DFT results

[B3LYP-D4/C-PCM with no outer waters] aqueous [Cu(N2H4)(H2O)5]²⁺, octahedral, doublet, ligand bound by 1 amine N; ligand, in any protonation state: hydrazine: length of the bond between Cu and the amine N of the ligand = 2.013 Å, minimum Cu–O(H2O) bond distance = 2.023 Å, longest Cu–OH2 bond length = 2.340 Å
[B3LYP-D4/C-PCM with no outer waters] [Cu(C3H6NO3)(H2O)2] in water, distorted seesaw, singlet, ligand bound by 1 alcohol OH and 1 amine N, protonated at coordinated alcohol O; ligand, in any protonation state: L-serinate (remark: a structure keeps a stray imaginary mode): length of the bond between Cu and the amine N of the ligand = 1.982 Å, bond length from Cu to the ligand's alcohol OH = 2.521 Å, minimum Cu–O(H2O) bond distance = 2.001 Å, longest Cu–OH2 bond length = 2.344 Å